Computed values

Calculations on gaseous RhFCl (name: chlorofluororhodium) with G0W0@ωB97X-D3(BJ)//ωB97X-D3(BJ) (remark: not checked against measurements) yield an electron binding energy of occupied level 13, numbered downward from the highest with degenerate levels taken together of 35.0 eV and an electron binding energy of occupied level 14, numbered downward from the highest with degenerate levels taken together of 35.8 eV.

Calculations on gaseous Ir(Me-amd)(CO) (name: carbonyl(N,N'-dimethylacetamidinato)iridium) with G0W0@ωB97X-D3(BJ)//ωB97X-D3(BJ) (remark: not checked against measurements) yield an electron binding energy of occupied level 13, numbered downward from the highest with degenerate levels taken together of 15.3 eV, an electron binding energy of occupied level 14, numbered downward from the highest with degenerate levels taken together of 15.8 eV, an electron binding energy of occupied level 15, numbered downward from the highest with degenerate levels taken together of 16.7 eV, an electron binding energy of occupied level 16, numbered downward from the highest with degenerate levels taken together of 17.7 eV, an electron binding energy of occupied level 17, numbered downward from the highest with degenerate levels taken together of 18.2 eV and an electron binding energy of occupied level 18, numbered downward from the highest with degenerate levels taken together of 21.5 eV.

With G0W0@ωB97X-D3(BJ)//ωB97X-D3(BJ), we obtain for gaseous 4-MeC6H4NH2 (name: 4-methylaniline) an electron binding energy of occupied level 13, numbered downward from the highest with degenerate levels taken together of 17.1 eV, an electron binding energy of occupied level 14, numbered downward from the highest with degenerate levels taken together of 19.0 eV and an electron binding energy of occupied level 15, numbered downward from the highest with degenerate levels taken together of 19.8 eV.

With G0W0@ωB97X-D3(BJ)//ωB97X-D3(BJ), we obtain for gaseous Si(NMe2)4 (name: tetrakis(dimethylamino)silane) (remark: not checked against measurements) an electron binding energy of occupied level 13, numbered downward from the highest with degenerate levels taken together of 21.2 eV, an electron binding energy of occupied level 14, numbered downward from the highest with degenerate levels taken together of 22.7 eV, an electron binding energy of occupied level 15, numbered downward from the highest with degenerate levels taken together of 27.2 eV and an electron binding energy of occupied level 16, numbered downward from the highest with degenerate levels taken together of 27.9 eV.

Calculations on gaseous GeH3(NEt2) (name: (diethylamino)germane) with G0W0@ωB97X-D3(BJ)//ωB97X-D3(BJ) yield an electron binding energy of occupied level 13, numbered downward from the highest with degenerate levels taken together of 19.8 eV.

With G0W0@ωB97X-D3(BJ)//ωB97X-D3(BJ), we obtain for gaseous Mo(CO)4(PF3) (name: tetracarbonyl(trifluorophosphine)molybdenum) (remark: not checked against measurements) an electron binding energy of occupied level 13, numbered downward from the highest with degenerate levels taken together of 18.5 eV, an electron binding energy of occupied level 14, numbered downward from the highest with degenerate levels taken together of 19.1 eV, an electron binding energy of occupied level 15, numbered downward from the highest with degenerate levels taken together of 19.3 eV, an electron binding energy of occupied level 16, numbered downward from the highest with degenerate levels taken together of 19.3 eV, an electron binding energy of occupied level 17, numbered downward from the highest with degenerate levels taken together of 22.5 eV and an electron binding energy of occupied level 18, numbered downward from the highest with degenerate levels taken together of 33.9 eV.

With G0W0@ωB97X-D3(BJ)//ωB97X-D3(BJ), we obtain for gaseous Ni(OH)(hfac) (name: (hexafluoroacetylacetonato)(hydroxo)nickel) (remark: not checked against measurements) an electron binding energy of occupied level 13, numbered downward from the highest with degenerate levels taken together of 13.0 eV, an electron binding energy of occupied level 14, numbered downward from the highest with degenerate levels taken together of 13.1 eV, an electron binding energy of occupied level 15, numbered downward from the highest with degenerate levels taken together of 13.4 eV, an electron binding energy of occupied level 16, numbered downward from the highest with degenerate levels taken together of 14.4 eV, an electron binding energy of occupied level 17, numbered downward from the highest with degenerate levels taken together of 14.5 eV and an electron binding energy of occupied level 18, numbered downward from the highest with degenerate levels taken together of 14.6 eV.

With G0W0@ωB97X-D3(BJ)//ωB97X-D3(BJ), we obtain for gaseous AsCl2(NiPr2) (name: dichloro(diisopropylamino)arsine) an electron binding energy of occupied level 13, numbered downward from the highest with degenerate levels taken together of 14.2 eV, an electron binding energy of occupied level 14, numbered downward from the highest with degenerate levels taken together of 14.5 eV, an electron binding energy of occupied level 15, numbered downward from the highest with degenerate levels taken together of 14.9 eV, an electron binding energy of occupied level 16, numbered downward from the highest with degenerate levels taken together of 15.3 eV, an electron binding energy of occupied level 17, numbered downward from the highest with degenerate levels taken together of 15.9 eV and an electron binding energy of occupied level 18, numbered downward from the highest with degenerate levels taken together of 16.8 eV.

Calculations on gaseous Co(MeCp)(CO) (name: carbonyl(methylcyclopentadienyl)cobalt) with G0W0@ωB97X-D3(BJ)//ωB97X-D3(BJ) (remark: not checked against measurements) yield an electron binding energy of occupied level 13, numbered downward from the highest with degenerate levels taken together of 12.7 eV, an electron binding energy of occupied level 14, numbered downward from the highest with degenerate levels taken together of 12.8 eV, an electron binding energy of occupied level 15, numbered downward from the highest with degenerate levels taken together of 13.4 eV, an electron binding energy of occupied level 16, numbered downward from the highest with degenerate levels taken together of 13.5 eV, an electron binding energy of occupied level 17, numbered downward from the highest with degenerate levels taken together of 13.6 eV and an electron binding energy of occupied level 18, numbered downward from the highest with degenerate levels taken together of 14.4 eV.

With G0W0@ωB97X-D3(BJ)//ωB97X-D3(BJ), we obtain for gaseous MnCl(CO) (name: carbonylchloromanganese) (remark: not checked against measurements) an electron binding energy of occupied level 13, numbered downward from the highest with degenerate levels taken together of 16.0 eV, an electron binding energy of occupied level 14, numbered downward from the highest with degenerate levels taken together of 16.1 eV, an electron binding energy of occupied level 15, numbered downward from the highest with degenerate levels taken together of 16.3 eV, an electron binding energy of occupied level 16, numbered downward from the highest with degenerate levels taken together of 19.3 eV, an electron binding energy of occupied level 17, numbered downward from the highest with degenerate levels taken together of 23.6 eV and an electron binding energy of occupied level 18, numbered downward from the highest with degenerate levels taken together of 34.8 eV.

Calculations on gaseous GeClBr2 (name: dibromochlorogermyl radical) with G0W0@ωB97X-D3(BJ)//ωB97X-D3(BJ) (remark: not checked against measurements) yield an electron binding energy of occupied level 13, numbered downward from the highest with degenerate levels taken together of 14.0 eV, an electron binding energy of occupied level 14, numbered downward from the highest with degenerate levels taken together of 17.3 eV, an electron binding energy of occupied level 15, numbered downward from the highest with degenerate levels taken together of 17.8 eV, an electron binding energy of occupied level 16, numbered downward from the highest with degenerate levels taken together of 24.4 eV, an electron binding energy of occupied level 17, numbered downward from the highest with degenerate levels taken together of 24.8 eV and an electron binding energy of occupied level 18, numbered downward from the highest with degenerate levels taken together of 25.7 eV.

Calculations on gaseous SnO(OH) (name: hydroxooxotin) with G0W0@ωB97X-D3(BJ)//ωB97X-D3(BJ) (remark: not checked against measurements) yield an electron binding energy of occupied level 13, numbered downward from the highest with degenerate levels taken together of 29.5 eV and an electron binding energy of occupied level 14, numbered downward from the highest with degenerate levels taken together of 30.3 eV.

Calculations on gaseous ZrCl4(OH2) (name: aquatetrachlorozirconium) with G0W0@ωB97X-D3(BJ)//ωB97X-D3(BJ) (remark: not checked against measurements) yield an electron binding energy of occupied level 13, numbered downward from the highest with degenerate levels taken together of 34.6 eV and an electron binding energy of occupied level 14, numbered downward from the highest with degenerate levels taken together of 38.8 eV.

Calculations on gaseous Fe(CO)3(NH3) (name: amminetricarbonyliron) with G0W0@ωB97X-D3(BJ)//ωB97X-D3(BJ) (remark: not checked against measurements) yield an electron binding energy of occupied level 13, numbered downward from the highest with degenerate levels taken together of 18.0 eV, an electron binding energy of occupied level 14, numbered downward from the highest with degenerate levels taken together of 18.4 eV, an electron binding energy of occupied level 15, numbered downward from the highest with degenerate levels taken together of 18.4 eV, an electron binding energy of occupied level 16, numbered downward from the highest with degenerate levels taken together of 29.6 eV and an electron binding energy of occupied level 17, numbered downward from the highest with degenerate levels taken together of 33.8 eV.

Calculations on gaseous AuMe2(PMe3) (name: dimethyl(trimethylphosphine)gold) with G0W0@ωB97X-D3(BJ)//ωB97X-D3(BJ) (remark: not checked against measurements) yield an electron binding energy of occupied level 13, numbered downward from the highest with degenerate levels taken together of 12.8 eV, an electron binding energy of occupied level 14, numbered downward from the highest with degenerate levels taken together of 13.1 eV, an electron binding energy of occupied level 15, numbered downward from the highest with degenerate levels taken together of 13.4 eV, an electron binding energy of occupied level 16, numbered downward from the highest with degenerate levels taken together of 13.6 eV, an electron binding energy of occupied level 17, numbered downward from the highest with degenerate levels taken together of 14.3 eV and an electron binding energy of occupied level 18, numbered downward from the highest with degenerate levels taken together of 14.8 eV.

With G0W0@ωB97X-D3(BJ)//ωB97X-D3(BJ), we obtain for gaseous ReOCl2 (name: dichlorooxorhenium) (remark: not checked against measurements) an electron binding energy of occupied level 13, numbered downward from the highest with degenerate levels taken together of 15.6 eV, an electron binding energy of occupied level 14, numbered downward from the highest with degenerate levels taken together of 25.5 eV and an electron binding energy of occupied level 15, numbered downward from the highest with degenerate levels taken together of 30.0 eV.

Calculations on gaseous Ir(MeCp)(C4H6) (name: (butadiene)(methylcyclopentadienyl)iridium) with G0W0@ωB97X-D3(BJ)//ωB97X-D3(BJ) (remark: not checked against measurements) yield an electron binding energy of occupied level 13, numbered downward from the highest with degenerate levels taken together of 15.0 eV, an electron binding energy of occupied level 14, numbered downward from the highest with degenerate levels taken together of 16.5 eV, an electron binding energy of occupied level 15, numbered downward from the highest with degenerate levels taken together of 17.2 eV, an electron binding energy of occupied level 16, numbered downward from the highest with degenerate levels taken together of 17.8 eV, an electron binding energy of occupied level 17, numbered downward from the highest with degenerate levels taken together of 18.2 eV and an electron binding energy of occupied level 18, numbered downward from the highest with degenerate levels taken together of 20.2 eV.

With G0W0@ωB97X-D3(BJ)//ωB97X-D3(BJ), we obtain for gaseous WO2Cl2 (name: dichlorodioxotungsten) (remark: not checked against measurements) an electron binding energy of occupied level 13, numbered downward from the highest with degenerate levels taken together of 29.1 eV.

With G0W0@ωB97X-D3(BJ)//ωB97X-D3(BJ), we obtain for gaseous LaCl2(OMe) (name: dichloro(methoxo)lanthanum) (remark: not checked against measurements) an electron binding energy of occupied level 13, numbered downward from the highest with degenerate levels taken together of 26.8 eV, an electron binding energy of occupied level 14, numbered downward from the highest with degenerate levels taken together of 26.9 eV and an electron binding energy of occupied level 15, numbered downward from the highest with degenerate levels taken together of 30.6 eV.

With G0W0@ωB97X-D3(BJ)//ωB97X-D3(BJ), we obtain for gaseous Se(NH2)(NHtBu) (name: amido(tert-butylamido)selenium) an electron binding energy of occupied level 13, numbered downward from the highest with degenerate levels taken together of 16.7 eV and an electron binding energy of occupied level 14, numbered downward from the highest with degenerate levels taken together of 18.4 eV.

Calculations on gaseous As(OH)(OiPr)2 (name: hydroxydiisopropoxyarsine) with G0W0@ωB97X-D3(BJ)//ωB97X-D3(BJ) yield an electron binding energy of occupied level 13, numbered downward from the highest with degenerate levels taken together of 15.0 eV, an electron binding energy of occupied level 14, numbered downward from the highest with degenerate levels taken together of 15.7 eV, an electron binding energy of occupied level 15, numbered downward from the highest with degenerate levels taken together of 16.8 eV, an electron binding energy of occupied level 16, numbered downward from the highest with degenerate levels taken together of 17.3 eV, an electron binding energy of occupied level 17, numbered downward from the highest with degenerate levels taken together of 18.9 eV and an electron binding energy of occupied level 18, numbered downward from the highest with degenerate levels taken together of 19.6 eV.

Calculations on gaseous NiCl2(NHMe2) (name: dichloro(dimethylamine)nickel) with G0W0@ωB97X-D3(BJ)//ωB97X-D3(BJ) (remark: not checked against measurements) yield an electron binding energy of occupied level 13, numbered downward from the highest with degenerate levels taken together of 12.0 eV, an electron binding energy of occupied level 14, numbered downward from the highest with degenerate levels taken together of 12.4 eV, an electron binding energy of occupied level 15, numbered downward from the highest with degenerate levels taken together of 12.7 eV, an electron binding energy of occupied level 16, numbered downward from the highest with degenerate levels taken together of 13.1 eV, an electron binding energy of occupied level 17, numbered downward from the highest with degenerate levels taken together of 13.5 eV and an electron binding energy of occupied level 18, numbered downward from the highest with degenerate levels taken together of 13.8 eV.

Calculations on gaseous MnBr(CO) (name: bromo(carbonyl)manganese) with G0W0@ωB97X-D3(BJ)//ωB97X-D3(BJ) (remark: not checked against measurements) yield an electron binding energy of occupied level 13, numbered downward from the highest with degenerate levels taken together of 16.0 eV, an electron binding energy of occupied level 14, numbered downward from the highest with degenerate levels taken together of 16.0 eV, an electron binding energy of occupied level 15, numbered downward from the highest with degenerate levels taken together of 16.2 eV, an electron binding energy of occupied level 16, numbered downward from the highest with degenerate levels taken together of 19.3 eV, an electron binding energy of occupied level 17, numbered downward from the highest with degenerate levels taken together of 22.9 eV and an electron binding energy of occupied level 18, numbered downward from the highest with degenerate levels taken together of 34.9 eV.

Calculations on gaseous Mo(OAc)2 (name: bis(acetato)molybdenum) with G0W0@ωB97X-D3(BJ)//ωB97X-D3(BJ) (remark: not checked against measurements) yield an electron binding energy of occupied level 13, numbered downward from the highest with degenerate levels taken together of 16.3 eV, an electron binding energy of occupied level 14, numbered downward from the highest with degenerate levels taken together of 16.5 eV, an electron binding energy of occupied level 15, numbered downward from the highest with degenerate levels taken together of 16.8 eV, an electron binding energy of occupied level 16, numbered downward from the highest with degenerate levels taken together of 18.5 eV, an electron binding energy of occupied level 17, numbered downward from the highest with degenerate levels taken together of 24.3 eV and an electron binding energy of occupied level 18, numbered downward from the highest with degenerate levels taken together of 30.3 eV.